Computed values

Compound & Symmetry & Case & Theory & Remark & Result \\
\hline
Al$_{0.83}$Sc$_{0.17}$N (wurtzite), Gd content 8.33% of cation sites & - & single-domain, fully relaxed Al$_{36}$Sc$_8$Gd$_4$N$_{48}$ supercell, one special quasi-random structure & HSE06 & not checked against measurements & stiffness matrix element C11 308 GPa; stiffness matrix element C12 146 GPa; stiffness matrix element C13 124 GPa; stiffness matrix element C33 251 GPa; stiffness matrix element C44 98 GPa \\
Si dangling bond (backed by two O and one Si) with added OH near the interface of SiO2 on Si(110) & - & a-SiO$_2$ side of interface 1, d = 1.4 Å & HISS & one site in one model; shallow levels aren't counted; a lower structure may be missing & most stable charge state over the full Si bandgap 0.00 e \\
CH$_2$C(O)CHCHC(CC)CC/Ru(10$\bar{1}$1) adsorption system & - & - & rev-vdW-DF2 & this method missed its lab check & formation energy w.r.t. CH$_4$(g) + H$_2$O(g) + H$_2$(g) 8.96 eV \\
gaseous SiCl4(thf) & - & thf: tetrahydrofuran & PBE0-D3(BJ) & - & d_Si-Cl (central atom-ligand bond) 2.027 angstrom; d_Si-O (central atom-ligand bond) 3.323 angstrom; IAO net atomic charge on the central silicon atom 1.13 e; net Bader charge on the Si center 2.96 e \\
low-density amorphous InGaZnO$_4$ (4.75 g/cm³) & - & Ga atom (bonded to 4 O; 3.06 Å from the defect) at interstitial H (charge -1; as a hydroxyl; nearest metals Ga at 2.4 Å, In at 2.5 Å, In at 2.6 Å, In at 2.8 Å and Ga at 3.0 Å) & LAK on r2SCAN geometries & such values missed their lab check; a learned potential made the glass; it may ionize in a larger cell; metals trap two of the electrons, and in HSE06 such forms are almost never as stable as charge +1 & NQCC C_Q for Ga-71 16.8 MHz \\
α-quartz SiO$_2$ & - & S dopant on an O site, charge +1, spin 1/2, about C1 symmetry, nucleus: O with 2 Si at 1.62 Å, 3.31 Å from the atom with the most spin & HSE06 & - & PAW-sphere p spin population of the atom 0.009 electrons \\
zinc-blende AlP & F-43m & Y on Al's site, neutral, 1e20 defects/cm³ & PBEsol (partly with r2SCAN force constants) + T-matrix and Boltzmann transport & the same calculation in r2SCAN missed its lab check; from a small supercell, whose images affect the defect strongly & reduction in lattice thermal conductivity at 300 K 57 %; added lattice thermal resistivity Δ(1/κ$_L$) at 300 K 16 m K/kW \\
polar o-HfO$_2$ (Pca2_1) with a cation sublattice that is 6.25% Mo and 3.12% vacant, the vacancies compensating the Mo & - & fully relaxed, one Hf$_{29}$Mo$_2$O$_{64}$ special quasirandom structure (SQS), single-domain, x_1 along the long axis and x_3 along P, with P referenced to fluorite & r2SCAN+rVV10 & not checked against measurements & stiffness matrix element C44 87 GPa; stiffness matrix element C55 87 GPa; stiffness matrix element C66 126 GPa \\
gallium nitride (GaN) & No. 186 & WZ, [2$\bar{1}$$\bar{1}$0] compression, other σ$_{ij}$ = 0 & r2SCAN & - & elastic modulus E in the small-strain limit 303 GPa \\
amorphous Ta2O5 & - & reaction Ta-O + H2O → Ta-OH + H-O of one molecule with one Ta-O bond, at one 1.81 Å bond picked as typical, with the attacked Ta bonded to 5 O, and the leaving O to 2 Ta at an angle of 141° to the bond & PBE0-D3(BJ) on r2SCAN+rVV10 geometries & not checked against measurements; a learned potential made the glass; other bonds change too; the search is unsure in glasses with a metal & pre-reactive complex energy relative to the separated reactants (free molecule and empty glass) -0.17 eV \\
Si & No. 227 & argon interstitial at an intrinsic-type stacking fault with (111) fault plane, defect charge 0, most favorable bulk site taken as zero & r2SCAN (VASP) & not checked against measurements & segregation energy at a site with 6 silicon neighbours, 1.6 Å from the fault centre -1.720 eV; segregation energy at a site with 4 silicon neighbours, 4.3 Å from the fault centre 0.012 eV; segregation energy at a site with 1 silicon neighbours, 9.8 Å from the fault centre 0.231 eV; segregation energy at a site with 2 silicon neighbours, 11.0 Å from the fault centre 0.037 eV; segregation energy at a site with 4 silicon neighbours, 11.4 Å from the fault centre 0.000 eV \\
the reaction SiH4* → SiH3* + H* on Mo(110) precovered with 1.7 (CH3)3CN per nm² & - & 1.75 nm² cell & harmonic transition-state theory on RPBE//rev-vdW-DF2 & an adsorbed state may be short-lived; no saddle was found on the path & log10 of the reverse rate constant in s⁻¹ at 300 °C, per site at unit coverages 9.9 \\
clean α-Al$_2$O$_3$(0001) surface with an adsorbed Cu_4 cluster & - & most stable configuration found, no reaction with the surface & PBEsol & the same calculation in r2SCAN+rVV10 missed its lab check; the flat form isn't level & energy released per atom when isolated adatoms aggregate into the cluster (positive if exothermic) 1.41 eV; detachment energy of one atom to an isolated adatom 2.08 eV; formation energy per atom with respect to bulk metal 1.47 eV; cluster binding energy per atom with respect to atoms in vacuum (> 0 if bound) 2.61 eV; E_2 + E_2 − E$_N$ (adsorbed clusters, N the total number of atoms) 1.10 eV \\
H at the Rh/SiO$_2$ coincidence phase boundary, (111) plane of Rh against the O-terminated (0001) plane of α-quartz SiO$_2$ & - & 0.81 nm² of interface per solute atom, surface cell ratio 13:4, relative rotation 13.9°, residual SiO$_2$ strain -1.5% / -1.5% & r2SCAN & not checked against measurements; an idealized interface, with no sites tried inside the SiO2 & min E$_{seg}$ vs. interstitial solute in bulk Rh (E$_{seg}$ < 0: segregation favored) -1.25 eV \\
GaN (wurtzite), Sc content 16.7% of cation sites & - & (0001) film, in-plane biaxial strain -1%, a single quasi-random Ga$_{40}$Sc$_8$N$_{48}$ configuration, best (lowest) unconstrained path found for reversing P in 48 f.u. & LDA & not checked against measurements & transition-state energy for polarization switching, relative to the initial polar state 109.5 meV per formula unit \\
A15 SnMo$_3$ & No. 223 & - & r2SCAN & not checked against measurements & (ħω_p)² 29.0 eV² \\